PBEsol predicts that As substituting for Se (5-fold site) in MnSe (Amm2) (1 in 12) (remark: doubtful) has a substitution energy of 0.92 eV. PET-OMat-S (machine-learned potential) predicts that a Sn dopant on a B site in chalcopyrite CuBS2 (1 of 8 replaced) has a substitution energy of 1.93 eV. HSE06 predicts that a Hg dopant on a Ga site (site 3 of 4) in Ga4Al3N5P2 (Cm) (1 of 8 replaced) has a substitution energy of 3.63 eV. r²SCAN gives a Pb dopant on a Bi site in Ti6ZnBi (P-6m2) (1 of 6 replaced) a substitution energy of 0.07 eV. PBEsol predicts that a P dopant on a Ge site (next to 4 Si) in SnSiGe2 (P-4m2) (1 of 16 replaced) (remark: doubtful) has a substitution energy of 0.16 eV. MACE-MPA-0 (machine-learned potential) predicts that Co substituting for Pd in Y3Pd2Zn (P4/mmm) (1 in 8) has a substitution energy of 1.53 eV. MS0 predicts that a Sn dopant on a Ge site (site 2 of 3) in IrGe4 (P3121) (1 of 24 replaced) (remark: doubtful: it includes the strain energy of another functional's geometry) has a substitution energy of 0.19 eV. PBEsol gives a Zr dopant on a Ti site in TiCuAl5 (R3m) (1 of 4 replaced) a substitution energy of 0.10 eV. r2SCAN+rVV10 predicts that a Ti dopant on a W site (site 1 of 2) in Ta3W2Mo2P7 (P3m1) (1 of 6 replaced) has a substitution energy of -1.86 eV. PBEsol gives As substituting for Ge in V7Ge (Pm-3) (1 in 4) a substitution energy of -0.41 eV. PBEsol+D3 gives a Bi dopant on a Sn site in Cu2HgSnTe4 (I-42m) (1 of 4 replaced) (remark: doubtful: it includes the strain energy of another functional's geometry) a substitution energy of 0.83 eV. PBEsol gives a Sn dopant on a Si site (site 1 of 2) in Ge3Si2 (I-4m2) (1 of 20 replaced) a substitution energy of 0.25 eV. HSE06 predicts that an Al dopant on a Ge site (site 3 of 3) in Ge3Si (Pmma) (1 of 24 replaced) has a substitution energy of 0.72 eV. MACE-MPA-0 (machine-learned potential) predicts that a Zr dopant on an Y site in La2YSnN (P2/m) (1 of 6 replaced) has a substitution energy of 0.65 eV. r2SCAN+rVV10 predicts that an Al dopant on a Pt site in Ca2Pt3Sn (R-3m) (1 of 12 replaced) has a substitution energy of 0.47 eV. r²SCAN predicts that a Ge dopant on an As site in BaMgAsF (P4/nmm) (1 of 8 replaced) has a substitution energy of 2.43 eV.